formula  space group  functional  result
C15 HfCo2  Fd-3m  DFT-r2SCAN  local spin moment on Hf 0.27 μ_B
MgZn2-type HfMn2  -  vdW-DF-cx  local spin moment on Hf 0.07 μ_B; local spin moment on Mn 0.88 μ_B